Calculated properties

wurtzite-type Al0.67Sc0.33N with lanthanum substituted on 16.7% of the cation sites, (0001) film, -2% biaxial strain, one Al24Sc16La8N48 SQS, single-domain | r2SCAN (remark: not checked against measurements) | e33: 1.56 C m⁻² | e31: -0.79 C m⁻² | e15: -0.66 C m⁻² | e31,f: -1.61 C m⁻²
wurtzite GaN with Mg on 4.17% of the cation sites and O on 4.17% of the anion sites, stress-free, one quasi-random Ga46Mg2N46O2 cell | HSE06 (remark: not checked against measurements) | c-axis longitudinal acoustic velocity with piezoelectric stiffening: 8.08 km s⁻¹
a-InGaZnO4 surface, OH coverage 6.9 nm⁻², reaction O-AlEt2* + H2O → O-AlEt(OH)* + C2H6 (co-reactant's ligand exchange; following O-H* + AlEt3 → O-AlEt2* + C2H6; the grafted Al is bonded to one O and one OH of the surface), slab model with a 1.16 nm² lateral cell | transition-state theory on RPBE//r2SCAN+rVV10 (remark: r2SCAN+rVV10 missed its lab check on barriers; one patch of a glass that a learned potential made; the reference surface relaxed to a lower form) | log10 of the reaction rate per free site in s⁻¹ from the gas at 1 Torr and 100 °C: -8.1 | log10 of the reaction rate per free site in s⁻¹ from the gas at 1 Torr and 200 °C: -6.2 | log10 of the reaction rate per free site in s⁻¹ from the gas at 1 Torr and 300 °C: -4.9 | log10 of the reaction rate per free site in s⁻¹ from the gas at 1 Torr and 400 °C: -4.0
Co–Nb pair (neutral atoms, isolated), collision: head-on, energy: CM frame, electronic state: lowest found | scalar-relativistic MP2 (remark: not checked against measurements) | minimum internuclear distance at a collision energy of 100 eV: 0.991 Å | minimum internuclear distance at a collision energy of 300 eV: 0.795 Å | minimum internuclear distance at a collision energy of 1000 eV: 0.598 Å | minimum internuclear distance at a collision energy of 3000 eV: 0.4173 Å
BCl3* on Mo(110) | RPBE//rev-vdW-DF2 (remark: the same calculation in rev-vdW-DF2 missed its lab check) | binding energy to the surface (negative if bound): -0.96 eV | E_form (ref. HCl(g), BH3(g), H2(g)): -3.10 eV
amorphous In-Ga-Zn-O (In:Ga:Zn = 4:1:1), O atom (bonded to 1 In and 2 Zn; 3.17 Å from the defect) at interstitial H (charge -1; as H on metal; nearest metals Zn at 1.7 Å, In at 2.1 Å, Ga at 2.2 Å, In at 3.2 Å and In at 3.7 Å) | HSE06 on r2SCAN geometries (remark: such values missed their lab check; a learned potential made the glass; usually not the lowest form at this charge; includes a lasting rearrangement of the glass) | C_Q (e²qQ/h) of ¹⁷O: 3.74 MHz
gas-phase DEA reaction GaFCl2 + e⁻ → GaCl2⁻ + F | PBE0-D3(BJ)//ωB97X-D3(BJ) (remark: not checked against measurements) | thermodynamic threshold (T = 0 K): 2.02 eV
a-SiO2 on (-201)-oriented β-Ga2O3, O atom (bonded to 1 Si at 1.64 Å and 2 Ga at 2.04 to 2.08 Å; 1.3 Å into the β-Ga2O3 from the interface) in a stack | HSE06 (remark: one small model of the interface) | q_O (IAO, ground state): -0.81 e
Si(001)-(2×1), bare except at the reaction site, reaction SiH2* → Si* + H2(g) (elimination from an adsorbed fragment; the group's H leaves with one of its own H atoms) bridging neighbouring atoms of two dimers in one row (Si and Si), slab model with a 2.36 nm² lateral cell | rev-vdW-DF2//r2SCAN+rVV10 (remark: not checked against measurements; the reference surface relaxed to a lower form) | activation energy: 1.84 eV | reverse barrier from the adsorbed products: 0.78 eV
cubic diamond (carbon), Na(i), most stable configuration on the diffusion path | r2SCAN (remark: this method missed its lab check) | triply degenerate eigenvalue of the elastic dipole tensor (q = +1, E_F = E_v, > 0 for dilatation of the crystal): 39.7 eV
polar o-ZrO2 co-doped with cation-site Gd (3.12%) and anion-site F (1.56%), zero external stress, single Zr31GdO63F SQS cell, lowest-lying free (unconstrained) switching path found, 32-f.u. cell | r2SCAN+rVV10 (remark: 4f levels left out) | V/N_cation at the transition state: 34.20 Å3 | computed band gap (at the transition state): 4.66 eV
bare TiN(100), reaction Mo(NtBu)2(NMe2)2 → Mo(NtBu)2(NMe2)* + NMe2* (Mo(NtBu)2(NMe2)2 = bis(tert-butylimido)bis(dimethylamido)molybdenum) at a full inhibitor layer of butylphosphonic acid (bound by BuPO3H2 → PC4H10O3* + ½ H2; 5.6 per nm²), less one molecule per cell,, 1.78 nm² cell, gas at 10 Pa | transition-state theory on r2SCAN+rVV10 (remark: not checked against measurements; from a constrained structure, not a true saddle; with estimated vibrations) | log10 of the prefactor of the reaction from the adsorbed state in s⁻¹ at 250 °C: 8.6 | log10[k(250 °C)/s⁻¹] for the adsorbed precursor state reacting: -56.1